Crystal	Case	Functional	Remark	Result
gas-phase reaction [Ag(iPr-amd)]2 → 2 Ag(iPr-amd)	iPr-amd: N,N'-diisopropylacetamidinato	ωB97M-V//PBE0-D3(BJ)	not checked against measurements	298 K dissociation enthalpy 292.3 kJ/mol; G(products) − G(reactants) at 298 K and 1 bar 220 kJ/mol; G(products) − G(reactants) at 500 K and 1 bar 171 kJ/mol; G(products) − G(reactants) at 700 K and 1 bar 122 kJ/mol
gas-phase reaction [SiF2]2 → 2 SiF2	-	r2SCAN-D4//PBE0-D3(BJ)	not checked against measurements	298 K dissociation enthalpy 48.1 kJ/mol
gas-phase reaction Mo2O2Cl6 → 2 MoOCl3	-	RPBE//PBE0-D3(BJ)	not checked against measurements; a ground state's spin is unsure	Δ$_{diss}$H(298 K) 36.9 kJ/mol
gas-phase reaction [PbI2]2 → 2 PbI2	-	PBE0-D3(BJ)	not checked against measurements	298 K dissociation enthalpy 118.6 kJ/mol; entropy of reaction at 298 K and 1 bar 183 J/(mol K)
the gas-phase reaction Cu2(iPr-amd)2 → 2 Cu(iPr-amd)	iPr-amd: N,N'-diisopropylacetamidinate	r2SCAN-D4//PBE0-D3(BJ)	not checked against measurements	Δ$_{diss}$H(298 K) 457.9 kJ/mol
gas-phase reaction Al2(N(CH3)2)6 → 2 Al(N(CH3)2)3	-	ωB97M(2)//PBE0-D3(BJ)	not checked against measurements	Δ$_{diss}$H(298 K) 196.7 kJ/mol
gas-phase reaction [Ca(OiPr)2]2 → 2 Ca(OiPr)2	-	ωB97M-V//PBE0-D3(BJ)	not checked against measurements	298 K dissociation enthalpy 250.8 kJ/mol; G(products) − G(reactants) at 298 K and 1 bar 179 kJ/mol; G(products) − G(reactants) at 500 K and 1 bar 128 kJ/mol; G(products) − G(reactants) at 700 K and 1 bar 77 kJ/mol
gas-phase reaction [Sc(OMe)3]2 → 2 Sc(OMe)3	-	CCSD(T)//PBE0-D3(BJ)	not checked against measurements	298 K dissociation enthalpy 280.7 kJ/mol
the gas-phase reaction [AlH2Cl]2 → 2 AlH2Cl	-	ωB97M(2)//PBE0-D3(BJ)	not checked against measurements	298 K dissociation enthalpy 122.7 kJ/mol
gas-phase reaction [Hf(SiH3)4]2 → 2 Hf(SiH3)4	-	CCSD(T)//PBE0-D3(BJ)	not checked against measurements	298 K dissociation enthalpy 470.7 kJ/mol
the gas-phase reaction [Cu(OAc)]2 → 2 Cu(OAc)	-	r2SCAN-D4//PBE0-D3(BJ)	not checked against measurements	298 K dissociation enthalpy 417.0 kJ/mol
the gas-phase reaction [B(SMe)3]2 → 2 B(SMe)3	-	PBE0-D3(BJ)	not checked against measurements; the dimer is a loose pair	298 K dissociation enthalpy 37.2 kJ/mol; entropy of reaction at 298 K and 1 bar 180 J/(mol K)
gas-phase reaction [AgBr]2 → 2 AgBr	-	CCSD(T)//PBE0-D3(BJ)	not checked against measurements	298 K dissociation enthalpy 185.7 kJ/mol
the gas-phase reaction [InMe2(NEtMe)]2 → 2 InMe2(NEtMe)	-	PBE0-D3(BJ)	not checked against measurements	298 K dissociation enthalpy 197.5 kJ/mol; entropy of reaction at 298 K and 1 bar 236 J/(mol K)
gas-phase reaction Al2(C2H5)6 → 2 Al(C2H5)3	-	CCSD(T)//PBE0-D3(BJ)	not checked against measurements	Δ$_{diss}$H(298 K) 91.8 kJ/mol
gas-phase reaction [Al(SMe)3]2 → 2 Al(SMe)3	-	CCSD(T)//PBE0-D3(BJ)	not checked against measurements	298 K dissociation enthalpy 167.8 kJ/mol